DFT results

orthorhombic Eu3Cu2Se4 in Pnnm, #58
functional: DFT (r2SCAN)
V/N: 25.0 A^3/atom

tetragonal CuO in P4_2/mmc, #131
functional: DFT (r2SCAN)
K0: 167 GPa

trigonal SrScIO6 in P312, #149
functional: AFQMC on cohesion (with the RPA's size correction)
auxiliary-field QMC cohesive energy E_coh: 4.71 eV/atom
proportion of the cohesion energy arising from correlation effects: 47 %

hexagonal Sc3Ti3Mn6Ge4Si2 in P-62m, #189
functional: DFT (r2SCAN)
V/N: 15.6 A^3/atom